[DFT-PBEsol] orthorhombic CaAlGaPo4 (I222, orthorhombic): enthalpy of formation = -0.46 eV per atom
[WC] tetragonal FePt2Hg (P4/mmm, tetragonal), same cell size and shape as FePt2Zn: net spin moment = 0.88 μB/atom
[DFT-PBEsol] tetragonal Y4Pt3Pd (P4/mmm, tetragonal): intrinsic resistivity at 300 K = 12.4 uOhm cm
[r2SCAN+rVV10] trigonal Hf3STe5 (P3m1, trigonal): electronic density of states near the Fermi level (within about 0.2 eV) = 0.177 states/eV per atom, arithmetic mean of the Voigt and Reuss shear moduli = 20.69 GPa, VRH-averaged elastic modulus E = 49.97 GPa, elastic constant C11 = 88.40 GPa, elastic constant C12 = 16.47 GPa, elastic constant C13 = 9.63 GPa